Calculated properties

Formula & Symmetry & Method & Remark & Result \\
\hline
yttrium zirconium oxide (YZr$_{4}$O$_{9}$) & #1 & r²SCAN and PBEsol+U & signs depend on the cell's orientation & piezoelectric stress coefficient e$_{11}$ 0.35 C/m2; piezoelectric stress coefficient e$_{12}$ 1.29 C/m2; piezoelectric stress coefficient e$_{13}$ -0.36 C/m2; piezoelectric stress coefficient e$_{14}$ -0.30 C/m2; piezoelectric stress coefficient e$_{15}$ -0.46 C/m2; piezoelectric stress coefficient e$_{16}$ 0.06 C/m2 \\
BaCoTeO$_{6}$ & #5 & r²SCAN+U and HSE06 & signs depend on the cell's orientation & piezoelectric stress coefficient e$_{14}$ 0.05 C/m2; piezoelectric stress coefficient e$_{16}$ -0.21 C/m2; piezoelectric stress coefficient e$_{21}$ -0.29 C/m2; piezoelectric stress coefficient e$_{22}$ 0.31 C/m2; piezoelectric stress coefficient e$_{23}$ 0.04 C/m2; piezoelectric stress coefficient e$_{25}$ 0.11 C/m2 \\
TmFeO3 & P63cm & r²SCAN+U and PBEsol+U & signs depend on the cell's orientation & piezoelectric stress coefficient e$_{15}$ 0.07 C/m2; piezoelectric stress coefficient e$_{31}$ 0.02 C/m2; piezoelectric stress coefficient e$_{33}$ -0.09 C/m2 \\
HfP$_{2}$S$_{6}$ & #146 & r²SCAN+rVV10 and r²SCAN & signs depend on the cell's orientation & piezoelectric stress coefficient e$_{11}$ 0.00 C/m2; piezoelectric stress coefficient e$_{14}$ 0.01 C/m2; piezoelectric stress coefficient e$_{15}$ 0.02 C/m2; piezoelectric stress coefficient e$_{22}$ 0.06 C/m2; piezoelectric stress coefficient e$_{31}$ 0.00 C/m2; piezoelectric stress coefficient e$_{33}$ 0.00 C/m2 \\
Cu$_{3}$PSe$_{3}$S & #8 & DFT-r2SCAN & signs depend on the cell's orientation & piezoelectric stress coefficient e$_{31}$ 0.03 C/m2; piezoelectric stress coefficient e$_{32}$ 0.01 C/m2; piezoelectric stress coefficient e$_{33}$ 0.05 C/m2; piezoelectric stress coefficient e$_{35}$ 0.00 C/m2 \\
ZnInGaTe2Se2 & P1 & r²SCAN+rVV10 and r²SCAN & signs depend on the cell's orientation & piezoelectric stress coefficient e$_{31}$ -0.04 C/m2; piezoelectric stress coefficient e$_{32}$ 0.04 C/m2; piezoelectric stress coefficient e$_{33}$ -0.01 C/m2; piezoelectric stress coefficient e$_{34}$ 0.01 C/m2; piezoelectric stress coefficient e$_{35}$ -0.04 C/m2; piezoelectric stress coefficient e$_{36}$ 0.17 C/m2 \\
yttrium copper sulfide (YCuS$_{2}$) & #19 & DFT-r2SCAN & signs depend on the cell's orientation & piezoelectric stress coefficient e$_{14}$ 0.29 C/m2; piezoelectric stress coefficient e$_{25}$ 0.05 C/m2; piezoelectric stress coefficient e$_{36}$ -0.09 C/m2 \\
Dy3CuSnS7 & P63 & DFT-r2SCAN & signs depend on the cell's orientation & piezoelectric stress coefficient e$_{14}$ 0.08 C/m2; piezoelectric stress coefficient e$_{15}$ 0.18 C/m2; piezoelectric stress coefficient e$_{31}$ 0.08 C/m2; piezoelectric stress coefficient e$_{33}$ -0.84 C/m2 \\
titanium tantalum oxide (TiTaO$_{4}$) & #109 & PBEsol+U & signs depend on the cell's orientation & piezoelectric stress coefficient e$_{15}$ -0.31 C/m2; piezoelectric stress coefficient e$_{31}$ -0.02 C/m2; piezoelectric stress coefficient e$_{33}$ -0.34 C/m2 \\
Ge$_{7}$F$_{16}$ & #9 & r²SCAN+rVV10 and r²SCAN & signs depend on the cell's orientation & piezoelectric stress coefficient e$_{11}$ -0.40 C/m2; piezoelectric stress coefficient e$_{12}$ -0.20 C/m2; piezoelectric stress coefficient e$_{13}$ -0.89 C/m2; piezoelectric stress coefficient e$_{15}$ 0.05 C/m2; piezoelectric stress coefficient e$_{24}$ 0.14 C/m2; piezoelectric stress coefficient e$_{26}$ -0.01 C/m2 \\
Zn3BeO4 & Pmn21 & DFT-r2SCAN & signs depend on the cell's orientation & piezoelectric stress coefficient e$_{15}$ 0.46 C/m2; piezoelectric stress coefficient e$_{24}$ 0.48 C/m2; piezoelectric stress coefficient e$_{31}$ 0.57 C/m2; piezoelectric stress coefficient e$_{32}$ 0.60 C/m2; piezoelectric stress coefficient e$_{33}$ -1.10 C/m2 \\
lithium phosphide (Li$_{3}$P$_{7}$) & #19 & DFT-r2SCAN & signs depend on the cell's orientation & piezoelectric stress coefficient e$_{14}$ 0.11 C/m2; piezoelectric stress coefficient e$_{25}$ 0.13 C/m2; piezoelectric stress coefficient e$_{36}$ 0.14 C/m2 \\
barium ruthenium oxide (Ba$_{5}$Ru$_{2}$O$_{10}$) & #20 & r²SCAN and HSE06 & signs depend on the cell's orientation & piezoelectric stress coefficient e$_{14}$ -0.10 C/m2; piezoelectric stress coefficient e$_{25}$ 0.00 C/m2; piezoelectric stress coefficient e$_{36}$ -0.08 C/m2 \\
strontium calcium gold antimonide (SrCaAuSb) & #216 & r²SCAN+rVV10 and r²SCAN & signs depend on the cell's orientation & piezoelectric stress coefficient e$_{14}$ -0.04 C/m2 \\
beta-Cu$_{2}$HgI$_{4}$ & - & r²SCAN+rVV10 and r²SCAN & signs depend on the cell's orientation & piezoelectric stress coefficient e$_{14}$ -0.25 C/m2; piezoelectric stress coefficient e$_{36}$ -0.26 C/m2 \\
Ca4Al2Si2O11 & C2 & DFT-r2SCAN & signs depend on the cell's orientation & piezoelectric stress coefficient e$_{34}$ -0.03 C/m2; piezoelectric stress coefficient e$_{36}$ -0.07 C/m2 \\